Calculated properties

Formula  Space group  System  Functional  ΔEQ(Ir) [mm/s]  EFG Vzz (Ir) [×10²¹ V/m²]  ηQ(Ir)
MnNi4Ir  Cmmm  193Ir Mössbauer spectrum  r2SCAN meta-GGA  -1.18  -7.39  0.48